DFT results

r2SCAN run on cubic BeNiCoGe (F-43m) finished: bulk elastic modulus = 193 GPa
r2SCAN run on tetragonal Ru2BaP2 (I4/mmm) finished: bulk elastic modulus = 98 GPa
r²SCAN+U run on cubic Cu3Ge2Nb2O12 (Pn-3) finished: bulk elastic modulus = 237 GPa
r2SCAN run on hexagonal InV2C (P63/mmc) finished: bulk elastic modulus = 167 GPa
r2SCAN run on cubic TaTlF6 (Ia-3) finished: bulk elastic modulus = 17 GPa
r2SCAN run on Ni7H8 (Fm-3m) finished: bulk elastic modulus = 189 GPa
r2SCAN run on cubic IrBa2NaO6 (Fm-3m) finished: bulk elastic modulus = 93 GPa
r2SCAN run on GaTi21O11 (R3m) finished: bulk elastic modulus = 194 GPa
r²SCAN+rVV10 run on orthorhombic CdCuLiGeSe2S2 (Pmn21) finished: bulk elastic modulus = 51 GPa
r2SCAN run on Ba4Sc6O13 (Iba2) finished: bulk elastic modulus = 109 GPa
r2SCAN run on rhombohedral TiHfCa2O6 (R-3) finished: bulk elastic modulus = 144 GPa
r2SCAN run on hexagonal Sn3Ni5Li (P63/mcm) finished: bulk elastic modulus = 135 GPa
r²SCAN+rVV10 run on tetragonal Sn2ZnSb (I-42d) finished: bulk elastic modulus = 43 GPa
r2SCAN run on Zn7HfTaO4N5 (Cc) finished: bulk elastic modulus = 137 GPa
r²SCAN+rVV10 run on tetragonal AlIn2Cu3Te6 (I-42d) finished: bulk elastic modulus = 54 GPa
r2SCAN run on tetragonal Be2Ni3 (I4/mmm) finished: bulk elastic modulus = 202 GPa